First-principles data

crystal, case, functional, remark, result
R-type (parallel) bilayer InSe sliding from the AbbA BccB state to the AbbA CaaC state, "site letters run upward through the stack, cations lowercase and anions uppercase", DFT-LDA, not checked against measurements, "lattice constant a (taken from the isolated layer and kept fixed) 3.951 Å; shift in the vacuum electrostatic potential step, Δ(V_above − V_below) 28.2 mV; 2D switchable OOP polarization (half the absolute change in dipole moment per area) 0.125 pC/m; energy barrier to lateral sliding of the layers 21.16 meV per unit cell; sliding energy barrier per unit area 1.565 meV Å⁻²; maximum interlayer shear stress 353 MPa"
a 5-layer stack of MoS2 in AbA CaC BcB CaC AbA stacking, "sites lettered from the bottom, anions in capitals", DFT-LDA, not checked against measurements, lattice constant a (taken from the isolated layer and kept fixed) 3.120 Å; electrostatic potential difference (vacuum above minus vacuum below) 0.0 mV; out-of-plane polarization P_2D (positive upward) 0.000 pC/m
"stack of α-In2Se3 (fourfold side down), α-In2Se3 (fourfold side down) and α-In2Se3 (fourfold side up) (bottom to top) in AbBcA BaAcB AcBbA stacking", "site letters run upward through the stack, cations lowercase and anions uppercase", rev-vdW-DF2, not checked against measurements, lattice constant a (taken from the isolated layer and kept fixed) 4.057 Å
"stack of MoS2, MoS2 and WS2 (bottom to top) in AbA BcB CaC stacking", "stacking listed bottom to top, anions in uppercase, layers strained to a common in-plane lattice constant", DFT-LDA, not checked against measurements, lattice parameter 3.124 Å; electrostatic potential difference (vacuum above minus vacuum below) -123.3 mV; out-of-plane polarization P_2D (positive upward) -1.092 pC/m
few-layer MoSe2 (N = 3) in the AbA CaC AbA configuration, "site letters run upward through the stack, cations lowercase and anions uppercase", optB86b-vdW, not checked against measurements, lattice constant a (taken from the isolated layer and kept fixed) 3.291 Å; layer-layer binding energy per vdW interface 24.94 meV Å⁻²; electrostatic potential difference (vacuum above minus vacuum below) 0.0 mV; out-of-plane polarization P_2D (positive upward) 0.000 pC/m
6-layer stack of H-MoTe2 in AbA BcB CaC AbA BcB CaC stacking, "site letters run upward through the stack, cations lowercase and anions uppercase", r2SCAN+rVV10, -, lattice constant a (taken from the isolated layer and kept fixed) 3.536 Å
parallel bilayer of ZrSe2 sliding from AbC AbC to AbC BcA stacking, "site letters run upward through the stack, cations lowercase and anions uppercase", rev-vdW-DF2, not checked against measurements, lattice constant a (taken from the isolated layer and kept fixed) 3.768 Å
bilayer of MoSSe (S-Mo-Se from the bottom) on WSe2 sliding from AbA BaB to AbA CbC stacking, "stacking listed bottom to top, anions in uppercase, layers strained to a common in-plane lattice constant", r2SCAN+rVV10, not checked against measurements, "lattice parameter 3.269 Å; biaxial lattice strain on WSe2 -1.04 %; biaxial strain of the MoSSe (S-Mo-Se from the bottom) layer 1.03 %; magnitude of the electrostatic potential step across a lone MoSSe layer on this lattice 0.732 V; shift in the vacuum electrostatic potential step, Δ(V_above − V_below) -15.3 mV; 2D switchable OOP polarization (half the absolute change in dipole moment per area) 0.068 pC/m"